Calculated properties

formula, space group, case, theory, result
Ni, Fm-3m, "(001) surface, 10.4 Å film", PBEsol, mean nearest-neighbor separation 2.418 Å; height difference between the highest and lowest nuclei in the film 8.559 Å; smallest interatomic separation 2.404 Å
LiAgF2, No. 31, "(100) surface, film 9.4 angstroms in thickness", PBE, mean nearest-neighbor separation 1.955 Å; height difference between the highest and lowest nuclei in the film 7.968 Å; smallest interatomic separation 1.808 Å
B1 AlN, -, "(001) surface, film 10.1 angstroms in thickness", PBEsol, mean nearest-neighbor separation 2.012 Å; height difference between the highest and lowest nuclei in the film 8.174 Å; smallest interatomic separation 1.996 Å
MgZnO2, No. 65, "(010) surface, film 11.6 angstroms in thickness", LDA, mean nearest-neighbor separation 1.898 Å; height difference between the highest and lowest nuclei in the film 10.65 Å; smallest interatomic separation 1.872 Å
TaCo2Cu, No. 156, "(11-20) surface, film 5.3 angstroms in thickness", PBEsol, mean nearest-neighbor separation 2.395 Å; height difference between the highest and lowest nuclei in the film 4.122 Å; smallest interatomic separation 2.298 Å
PtNiCu2, C2/m, "(010) surface, 7.9 Å film", PBEsol, mean nearest-neighbor separation 2.466 Å; height difference between the highest and lowest nuclei in the film 6.493 Å; smallest interatomic separation 2.424 Å
Cu2TlSe2, No. 139, "(100) surface, film 3.8 angstroms in thickness", PBEsol, mean nearest-neighbor separation 2.454 Å; height difference between the highest and lowest nuclei in the film 2.685 Å; smallest interatomic separation 2.264 Å
HP3-SiS2, -, "(110) surface, film 14.0 angstroms in thickness", PBE, mean nearest-neighbor separation 2.111 Å; height difference between the highest and lowest nuclei in the film 13.85 Å; smallest interatomic separation 1.951 Å
face-centered cubic Au, -, "(111) surface, film 12.0 angstroms in thickness", PBE, mean nearest-neighbor separation 2.924 Å; height difference between the highest and lowest nuclei in the film 9.557 Å; smallest interatomic separation 2.914 Å
HfV3, No. 65, "(100) surface, film 9.2 angstroms in thickness", PBEsol, mean nearest-neighbor separation 2.432 Å; height difference between the highest and lowest nuclei in the film 8.104 Å; smallest interatomic separation 2.279 Å
TaNbO5, No. 8, "(010) surface, film 9.6 angstroms in thickness", PBEsol, mean nearest-neighbor separation 1.883 Å; height difference between the highest and lowest nuclei in the film 8.606 Å; smallest interatomic separation 1.791 Å
HfTaSi, No. 38, "(010) surface, film 3.5 angstroms in thickness", PBE, mean nearest-neighbor separation 2.641 Å; height difference between the highest and lowest nuclei in the film 3.467 Å; smallest interatomic separation 2.590 Å
RhCo, No. 12, "(001) surface, film 15.8 angstroms in thickness", PBEsol, mean nearest-neighbor separation 2.509 Å; height difference between the highest and lowest nuclei in the film 14.12 Å; smallest interatomic separation 2.453 Å
TiAlAs, No. 43, "(010) surface, film 6.7 angstroms in thickness", PBE, mean nearest-neighbor separation 2.621 Å; height difference between the highest and lowest nuclei in the film 4.952 Å; smallest interatomic separation 2.537 Å
L10 NiZn, P4/mmm, "(110) surface, 5.8 Å film", PBE, mean nearest-neighbor separation 2.474 Å; height difference between the highest and lowest nuclei in the film 4.010 Å; smallest interatomic separation 2.418 Å
orthorhombic SnS, No. 62, "(010) surface, film 10.1 angstroms in thickness", PBE, mean nearest-neighbor separation 2.558 Å; height difference between the highest and lowest nuclei in the film 7.864 Å; smallest interatomic separation 2.472 Å
ScInNb2S4Se4, Cm, "sheet, 1 layer", PBE+D3(BJ), mean nearest-neighbor separation 2.505 Å; geometric thickness (center to center of the outermost atoms) 3.148 Å; a-axis length 7.009 Å; unit cell dimension b 12.94 Å
InGa2Sb3, P3m1, "(11-20) surface, 4.4 Å film", PBEsol, mean nearest-neighbor separation 2.642 Å; height difference between the highest and lowest nuclei in the film 3.087 Å; smallest interatomic separation 2.605 Å
β-HfNBr, R-3m, "sheet, 3 layers", PBE+D3(BJ), mean nearest-neighbor separation 2.371 Å; geometric thickness (center to center of the outermost atoms) 26.04 Å; mean layer spacing 9.749 Å
HfSnS2Se2, No. 10, "sheet, 3 layers thick", PBE+D3(BJ), mean nearest-neighbor separation 2.610 Å; geometric thickness (center to center of the outermost atoms) 15.15 Å; mean layer spacing 5.958 Å
Sc4InN5, No. 12, "(100) surface, film 18.4 angstroms in thickness", PBEsol, mean nearest-neighbor separation 2.142 Å; height difference between the highest and lowest nuclei in the film 17.04 Å; smallest interatomic separation 1.992 Å
Ga4AlN3P2, R3m, "(11-20) surface, 3.4 Å film", PBEsol, mean nearest-neighbor separation 1.958 Å; height difference between the highest and lowest nuclei in the film 2.879 Å; smallest interatomic separation 1.781 Å
Pt2GeSi, Pmc21, "(010) surface, 6.1 Å film", PBE, mean nearest-neighbor separation 2.383 Å; height difference between the highest and lowest nuclei in the film 4.543 Å; smallest interatomic separation 2.330 Å
Ba3P4, No. 43, "(010) surface, film 18.3 angstroms in thickness", r2SCAN, mean nearest-neighbor separation 2.650 Å; height difference between the highest and lowest nuclei in the film 16.71 Å; smallest interatomic separation 2.220 Å